First-principles data

polar orthorhombic (Pca21) ZrO2, (101)-oriented film at +3% biaxial strain, lowest unconstrained polarization-switching path found for 32 formula units by r2SCAN+rVV10 -> volume per cation at the transition state 34.96 Å^3, theoretical VBM–CBM gap (at the transition state) 4.4 eV
H-covered Si(001)-2×1, band of the bend of SiH bonded to two Si and Sn (the lower in wavenumber of 2 such; one mode per cell) at the reacting site before the step H* + H* → H2(g) (at neighbouring atoms of two dimers in one row (Si-H and Sn-H)), 2.4 nm² cell by rev-vdW-DF2 -> harmonic vibrational frequency 551 cm^-1
cubic GaAs, vanadium substitutional on Ga, charge -1, spin 3/2, about C3v symmetry, nucleus: As with 3 Ga at 2.42 Å and 1 V at 2.50 Å, 2.5 Å from the atom with the most spin by HSE (remark: the isotropic part lacks core polarization; in a test radical the isotropic part was over 25% off the all-electron value) -> isotropic part of the ⁷⁵As hyperfine interaction -25.6 MHz, b(⁷⁵As) (anisotropic hf term, A∥ = a + 2b) -3.45 MHz
phosphosilicate glass with one P to eight Si (modelled as Si32P4O74), reaction P-O + H2S → P-SH + H-O of one molecule with one P-O bond, at one 1.58 Å bond picked for a low transition state, with the attacked P bonded to 4 O, and the leaving O to 1 P and 1 Si at an angle of 143° to the bond, in the product by r2SCAN+rVV10 (remark: the glass is a bond-switching model) -> net Bader charge of the phosphorus atom under attack 3.34 e, AIM charge on the departing oxygen atom -1.48 e, net Bader charge on the reacting molecule's S -0.36 e, q_Bader(transferred H) 0.68 e
bare hexagonal La2O3(0001), ordered monolayer of the carboxylic acid C13H26O2 (R-COOH → RCOO* + H*, R = dodecyl, H* on a surface anion), 3.74 molecules per nm², 2 per cell by rev-vdW-DF2 (remark: this kind of calculation missed its lab check; includes a rearrangement of the surface) -> coating thickness t (highest atom of the surface before coating to highest atom of the monolayer, H ignored) 11.5 angstrom
Gd-doped polar orthorhombic ZrO2 (Pca2₁) with Gd on 12.5% of cation sites and charge-compensating vacancies on 3.12% of O sites, polar-phase (001) in-plane lattice, ε∥ = -2%, this phase in its lowest-energy epitaxial orientation, single quasirandom Zr28Gd4O62 supercell by r²SCAN (remark: not checked against measurements) -> energy relative to the monoclinic film 3.8 meV per formula unit
hydroxylated m-HfO2(-111) surface (OH coverage: 2.3 nm⁻² terminal, 2.3 nm⁻² bridging), band of the O-H stretch of hydrogen-bonded OH bonded to two Hf (one mode per cell) at the reacting site after the step O-H* + ZrCl4 → O-ZrCl3* + HCl, cell area 1.3 nm² by GGA-PBEsol (remark: the product may have lower forms) -> mean bond distance of the stretching bonds 1.038 angstrom
clean Cu(111), reaction AlCl3 → AlCl2* + Cl* (dissociative adsorption), 0.88 nm² surface cell by r2SCAN+rVV10 (remark: the saddle covers only part of the step) -> Bader charge of the reacting Al atom at the transition state 1.98 e, Bader charge of the reacting Cl atom at the transition state -0.54 e
RhCl3 on Al/Rh-terminated RhAl(110) with 5.9 preadsorbed Cl atoms/nm², surface cell area 1.01 nm² by RPBE//rev-vdW-DF2 (remark: the same calculation in rev-vdW-DF2 missed its lab check on clean surfaces; an adsorbed state may be short-lived; it may split as it lands) -> ΔE_ads relative to the clean surface (positive = weaker adsorption) 1.83 eV
the gas-phase ligand exchange Nb(N(CH3)2)5 + Si2H6 → NbH(N(CH3)2)4 + CH3N(CH3)SiH2SiH3 by ωB97M-V//ωB97X-D3(BJ) -> κ_Eckart (highest TS, 100 °C) 1, κ_Eckart (highest TS, 200 °C) 1, κ_Eckart (highest TS, 300 °C) 1, κ_Eckart (highest TS, 400 °C) 1
Pd2Al3 (space group P-3m1), suspended (10-10)-oriented film, 1.9 nm in thickness,, 16 atomic planes, both outermost planes Al, [1-210] transport at 300 K by PBEsol + non-self-consistent spin-orbit coupling on rescaled r2SCAN geometries (remark: not checked against measurements) -> ballistic electrical conductance per unit transverse length 11.4 G₀/nm, G_ballistic/A 0.467 ×10¹⁵ S/m², ballistic conductance per unit area relative to bulk 0.842, conductivity relative to bulk at the same constant relaxation time 0.721
SiH3 adsorbed on Si-terminated CoSi2(111) precovered with 2.7 Me-amd per nm², 1.49 nm² cell, Me-amd: N,N'-dimethylacetamidinate by rev-vdW-DF2 (remark: the layer has a lower arrangement that the search missed) -> Bader net charge Q_ads -0.11 e, Δφ on adsorption 0.25 eV, wavenumber of the stiffest harmonic adsorbate mode 2073 cm^-1
amorphous SiO2 with 4.1 OH per nm², reaction O-H* + O-SnCl3* → (O)2SnCl2* + HCl (later ligand exchange; following O-H* + SnCl4 → O-SnCl3* + HCl; the grafted Sn is bonded to one O and one OH of the surface), 1.45 nm² cell by RPBE//r2SCAN+rVV10 (remark: not checked against measurements; one patch of a glass that a learned potential made) -> ΔE_rxn (separated products) 0.55 eV, reaction energy to the adsorbed products, before desorption 0.53 eV, energy of desorption of the gaseous product 0.02 eV
Ru(CO)5(ads) → Ru(CO)4(ads) + CO(ads) on RuAl(100) (Al termination, Ru precoverage 22.3 nm⁻²), surface cell area 1.61 nm² by harmonic transition-state theory on RPBE//rev-vdW-DF2 (remark: the program warned about an electronic state; an adsorbed state may be short-lived; it may split as it lands; the search may have missed a lower arrangement of the layer; no saddle was found on the path; may be too fast, as any rise to the separated fragments isn't counted) -> log10 of the forward rate coefficient in s⁻¹ at 200 °C 10.1, log10 of the forward rate coefficient in s⁻¹ at 300 °C 10.6, log10 of the forward rate coefficient in s⁻¹ at 400 °C 11.0
OH-terminated amorphous Al2O3 (7.2 OH nm⁻²), C atom (bonded to 3 H and N; one of 10 alike) of intact adsorbed Ta(NMe2)5, adsorbate coverage of 0.45 per nm² by PBEsol ΔSCF on r2SCAN+rVV10 geometries (remark: its lab check passed, but had no case like this; one small patch, and a learned potential made the glass; the surface is metastable, as it has a lower form; partly dissociated, with a bond stretched by over 18%; at best metastable, as a reacted form is lower; a bond of the surface opens) -> C 1s core-level binding energy (CLBE, from the surface's pre-adsorption vacuum level, aligned to one measured peak) 290.24 eV
(0001) surface of β-Si3N4 terminated by NH2 (6.0 nm⁻²) and NH (6.0 nm⁻²), etch step (*N)2(*NH)Si(OCH3) + HF(g) + H2O(g) → (*N)2(*NH)SiF + CH3OH(g) + H2O(g) (HF replacing OCH3, with H2O as the proton's relay), 1.50 nm² surface cell by HSE06-D3(BJ)//r2SCAN+rVV10 with a ωB97M-V cluster correction (remark: r2SCAN+rVV10 missed its lab check on barriers; a lower path may exist) -> ETS (relative to separated reactants) 0.52 eV